{"compound": "Cr-alloyed Al(111), with a top-layer Cr fraction of 0.25", "method": "GGA-PBEsol", "remark": "the added element's arrangement is assumed", "d-band center ε_d (top-layer Cr, vs. E_F) [eV]": 0.24}